[r2SCAN] Ta2CN (#36): D(E) averaged from about 0.2 eV below to about 0.2 eV above EF = 0.506 states/eV per atom
[HSE06+D3(BJ)] AgBa4As (#10): D(E) averaged from about 0.2 eV below to about 0.2 eV above EF = 0.729 states/eV per atom
[rev-vdW-DF2] Pd2Si3 (#194), +2.4% strain applied along the [0001] axis: D(E) averaged from about 0.2 eV below to about 0.2 eV above EF = 0.308 states/eV per atom, total energy per atom referenced to zero strain = 4.898 meV per atom, axial stress under uniaxial loading (tensile positive) = 3.651 GPa
[SOGGA] Ga3Al2P4Bi (R3m): D(E) averaged from about 0.2 eV below to about 0.2 eV above EF = 0.128 states/eV per atom